First-principles data

Formula; Symmetry; Method; Theoretical gap of one spin [eV]
Na3NiRh3O8; R-3m; HSE06; 3.61
CrCuSe4Tl2; C2/c; HSE06; 2.27